Computed values

SnSi3 (I-42d) by PET-OMAD-S (machine-learned potential) (remark: doubtful: the cell and its end members may not have kept one structure) -> enthalpy of mixing ΔH_mix with respect to pure I41/amd tin and I41/amd silicon 119.8 meV per atom